Simulation summary

When FeMnO3 (R-3) is calculated with optPBE-vdW, the average DOS within approximately ±0.2 eV of the Fermi level is 0.387 states/eV per atom, the electron spin polarization in an energy window around EF is -99.75 % and the maximum atom-resolved spin moment is 3.478 Bohr magnetons.
We ran DFT-PBEsol on KS8 (I4/mmm) and found that its average DOS within approximately ±0.2 eV of the Fermi level is 0.518 states/eV per atom.
When CSeTiZr (P-6m2) is calculated with DFT (LDA), the average DOS within approximately ±0.2 eV of the Fermi level is 0.257 states/eV per atom.
When MoO6Ra2Y (Fm-3m) is calculated with LDA (VWN), the average DOS within approximately ±0.2 eV of the Fermi level is 0.345 states/eV per atom.
We ran DFT-PBEsol on Cu3AsTe4 (I-42m) (-1% uniaxial strain along [100]) and found that its average DOS within approximately ±0.2 eV of the Fermi level is 0.384 states/eV per atom, its strain energy per atom is 0.325 meV atom⁻¹ and its longitudinal stress in uniaxial tension (+) or compression (−) is -0.395 GPa.
When Au5Cr (P2/m) is calculated with SCAN+rVV10 (remark: not the ground state), the average DOS within approximately ±0.2 eV of the Fermi level is 0.344 states/eV per atom, the electron spin polarization in an energy window around EF is 4.83 % and the maximum atom-resolved spin moment is 3.902 Bohr magnetons.
We ran TPSS on alpha-Sn (Fd-3m) (+2.25% shear strain between [110] and [001]) and found that its average DOS within approximately ±0.2 eV of the Fermi level is 0.075 states/eV per atom, its strain energy per atom is 1.299 meV atom⁻¹ and its shearing stress (τ) is 0.549 GPa.
When GeTe2 (P-3m1) (on the lattice of PtTe2) is calculated with DFT-PBEsol, the average DOS within approximately ±0.2 eV of the Fermi level is 0.494 states/eV per atom and the avg. Fermi velocity vF is 11.62 10⁵ m/s.
When TaW4 (R-3m) (+2% biaxial strain in the (11-20) plane) is calculated with OFR2, the average DOS within approximately ±0.2 eV of the Fermi level is 0.385 states/eV per atom, the strain energy per atom is 17.55 meV atom⁻¹ and the average in-plane normal stress (+ tensile, − compressive) is 8.865 GPa.
We ran DFT-HSE06 on Ba2Mg (I4/mmm) and found that its average DOS within approximately ±0.2 eV of the Fermi level is 0.972 states/eV per atom, its avg. Fermi velocity vF is 4.201 10⁵ m/s, its arithmetic mean of the Voigt and Reuss shear moduli is 8.29 GPa, its E_VRH is 20.27 GPa, its second-order elastic constant C11 is 21.22 GPa and its second-order elastic constant C12 is 7.92 GPa.
When CdGeN2 (R3m) is calculated with DFT (LDA), the average DOS within approximately ±0.2 eV of the Fermi level is 0.136 states/eV per atom.
When half-Heusler MgPtSb is calculated with DFT-r2SCAN, the average DOS within approximately ±0.2 eV of the Fermi level is 0.392 states/eV per atom, the avg. Fermi velocity vF is 8.480 10⁵ m/s, the polarization-averaged intraband plasma energy is 6.269 eV and the direction-averaged resistivity scaling figure of merit (ρ0λ) is 11.48 10⁻¹⁶ Ω m².
When HfSe5TeTiZr (P1) (on the lattice of HfZrTiTeS5) is calculated with DFT-r2SCAN, the average DOS within approximately ±0.2 eV of the Fermi level is 0.148 states/eV per atom.
We ran SOGGA on TaW3Ru2 (Cmm2) and found that its average DOS within approximately ±0.2 eV of the Fermi level is 0.895 states/eV per atom.
We ran DFT-r2SCAN on Tl4SbBi3 (P-43m) (on the lattice of In4SbBi3) and found that its average DOS within approximately ±0.2 eV of the Fermi level is 0.132 states/eV per atom.
We ran DFT-HSE06 on CMgSc2Sn (P4/mmm) and found that its average DOS within approximately ±0.2 eV of the Fermi level is 0.079 states/eV per atom, its arithmetic mean of the Voigt and Reuss shear moduli is 86.07 GPa, its E_VRH is 200.5 GPa, its second-order elastic constant C11 is 227.1 GPa, its second-order elastic constant C12 is 39.67 GPa and its second-order elastic constant C13 is 44.63 GPa.
When CaGe2Y (Amm2) is calculated with BEEF-vdW, the average DOS within approximately ±0.2 eV of the Fermi level is 0.581 states/eV per atom and the avg. Fermi velocity vF is 3.619 10⁵ m/s.
When Al3PdSr (I4mm) (+3.38% shear strain between [001] and [110]) is calculated with vdW-DF3-opt1, the average DOS within approximately ±0.2 eV of the Fermi level is 0.458 states/eV per atom, the strain energy per atom is 2.841 meV atom⁻¹ and the shearing stress (τ) is 1.329 GPa.
When HfNi (P4/nmm) is calculated with HISS, the average DOS within approximately ±0.2 eV of the Fermi level is 0.798 states/eV per atom and the avg. Fermi velocity vF is 3.153 10⁵ m/s.
When CrNNb (P4/nmm) is calculated with r2SCAN+SOC, the average DOS within approximately ±0.2 eV of the Fermi level is 0.364 states/eV per atom.
When Cu2RuW (I4/mmm) is calculated with DFT-r2SCAN, the average DOS within approximately ±0.2 eV of the Fermi level is 0.502 states/eV per atom, the avg. Fermi velocity vF is 5.396 10⁵ m/s, the polarization-averaged intraband plasma energy is 5.844 eV, the free-carrier plasma energy in the ab plane is 6.612 eV, the free-carrier plasma energy in the c direction is 3.875 eV and the direction-averaged resistivity scaling figure of merit (ρ0λ) is 9.156 10⁻¹⁶ Ω m².
When ordered ScSi1.5Ge0.5 (R-3m) is calculated with DFT-HSE06, the average DOS within approximately ±0.2 eV of the Fermi level is 0.621 states/eV per atom.
We ran TM on AgCuHf2 (P4mm) and found that its average DOS within approximately ±0.2 eV of the Fermi level is 0.539 states/eV per atom and its avg. Fermi velocity vF is 4.634 10⁵ m/s.
We ran DFT-r2SCAN on InRu2Sn (P4/mmm) and found that its average DOS within approximately ±0.2 eV of the Fermi level is 0.369 states/eV per atom, its polarization-averaged intraband plasma energy is 5.600 eV, its free-carrier plasma energy in the ab plane is 5.558 eV, its free-carrier plasma energy in the c direction is 5.683 eV, its direction-averaged resistivity scaling figure of merit (ρ0λ) is 12.60 10⁻¹⁶ Ω m² and its in-plane ρ0 × λ (⊥ c) is 12.76 10⁻¹⁶ Ω m².